Ru3Cu2NiAl6 [Cmmm], -3.6% uniaxial strain along [010]
functional: LDA (VWN)
electronic DOS in a window of about ±0.4 eV centered on the Fermi energy: 0.320 states/eV per atom

YScTa2O8 [P2], -1% uniaxial strain along [010]
functional: DFT-PBEsol
strain-induced change in total energy: 0.420 meV/atom
uniaxial stress (+ tensile, − compressive): -0.884 GPa

PbSnO2S [P4/mmm]
functional: DFT-PBEsol
ρ: 7.659 g/cm^3
⟨dNN⟩: 2.311 angstrom
lattice parameter along the a axis: 4.089 angstrom
c-axis lattice parameter: 5.057 angstrom
average distance from the Pb site to its 12 nearest neighbors: 3.131 angstrom

Al4PN3 [P-43m]
functional: PBE+D3
atomic volume: 12.8 Å³/atom

Ga2SeS, two-dimensional structure
functional: HSE06@PBE
remark: doubtful
electron affinity (EA): 3.45 eV

NaPbSi [P63/mmc]
functional: PET-MAD-S 1.6 (machine-learned potential)
remark: without LO-TO splitting
highest phonon wavenumber at q = 0 (without LO–TO splitting): 210 cm-1

Au2ZnSnTe4 [I-42m]
functional: MACE-MPA-0 (machine-learned potential)
min. optical phonon freq. at Γ (imag. as negative): 24.07 cm-1

In2GaSc2Sb5 [Imm2]
functional: MACE-MPA-0 (machine-learned potential)
heat of formation: -0.19 eV/atom

VFe2Al [Fm-3m]
functional: DFT-r2SCAN
atomic volume: 11.3 Å³/atom

Ca3SeTe2 [P-6m2]
functional: DFT-r2SCAN
atomic volume: 30.7 Å³/atom

Au5Ag6In3 [P3m1]
functional: DFT-PBE
electronic DOS in a window of about ±0.4 eV centered on the Fermi energy: 0.262 states/eV per atom

Mg2CuGeO4 [Cm], uniaxial strain ε = +0.75% along [001]
functional: rev-vdW-DF2
lattice parameter along the a axis: 4.259 angstrom
unit cell dimension b: 4.181 angstrom
c-axis lattice parameter: 9.617 angstrom
ρ: 4.941 g/cm^3
⟨dNN⟩: 2.026 angstrom
d_min(Mg–first shell): 2.018 angstrom

Bi8Se3P [P3m1]
functional: DFT (LDA)
heat of formation: -0.08 eV/atom

zinc blende SnGe
functional: DFT (LDA)
remark: without LO-TO splitting
highest phonon wavenumber at q = 0 (without LO–TO splitting): 232 cm-1

MnFeNi [I4mm], +0.75% uniaxial strain along [001]
functional: MEAM (force field)
remark: not the ground state
atomic volume: 11.8 Å³/atom

CdCoSeTe [Cm]
functional: DFT-PBEsol
electronic DOS in a window of about ±0.4 eV centered on the Fermi energy: 0.729 states/eV per atom
largest local magnetic moment (spin contribution): 1.542 μB